Formula  Symmetry  Case  Functional  Remark  Isotropic hyperfine coupling constant of ¹⁷⁷Hf [MHz]  ¹⁷⁷Hf anisotropic hyperfine parameter b (A∥ = a + 2b) [MHz]
monoclinic HfO2  P21/c  La on Hf's site next to Ta on Hf's site, charge +1, spin 1/2, about C1 symmetry, nucleus: Hf with 7 O at 2.02 to 2.23 Å, 3.12 Å from the atom with the most spin  HSE06  the isotropic part lacks core polarization  -7.72  -0.36